Within a mean-field microkinetic model on optB88-vdW//rev-vdW-DF2 (worse than guessing on published processes), Ir thermal ALD on Ir(211) with Ir(CH₂CHCH₂)(CO)₃ as the precursor and H₂ as the co-reactant (doses: 10 Pa for 2 s then 100 Pa for 10 s, with 5 s purges) (remark: this model missed its lab check; every site acts as a step edge in the model; the precursor already loosens a ligand as it lands; the model has no sink for the precursor's carbon, so any that stays limits growth; no sign that the precursor is stable; near this end, growth that counts as self-limited may still rise with the dose) is found to have an upper temperature limit of the ALD window (scanned from 50 to 400 °C) of 75 °C.